Calculated properties

HSE06 predicts that substitutional nitrogen on the oxygen site paired with substitutional fluorine on the oxygen site in cassiterite (SnO₂) has a donor level (1+/0) above Ev of 1.89 eV and a donor level (1+/0) below Ec of 0.95 eV. r2SCAN+rVV10 with HSE06 band edges gives substitutional iron on the copper site in CuIn₃P₂Te₂ [P4̄m2] a donor level (1+/0) above Ev of 0.69 eV and a donor level (1+/0) below Ec of 0.11 eV. HSE06 gives a bromine self-interstitial in BaThBr₆ [Pmma] a transition level (1+/1-) above Ev of 1.30 eV and a transition level (1+/1-) below Ec of 2.70 eV. HSE06 gives substitutional oxygen on the arsenic site paired with substitutional nitrogen on the arsenic site in GaAs (remark: the host may rearrange around N_As–O_As(-1)) a transition level (1+/1-) above Ev of 0.89 eV and a transition level (1+/1-) below Ec of 0.46 eV.